We ran DFT (r2SCAN) on monoclinic Pt5Rh5W2 in C2/m, #12 and found that its permittivity at 633 nm (ε1) is -8.2 and its permittivity at 633 nm (ε2) is 49.